Calculated properties

ScRuBi2O6 in No. 146 by LDA (remark: doubtful: it includes the strain energy of another functional's geometry) => formation energy -1.98 eV per atom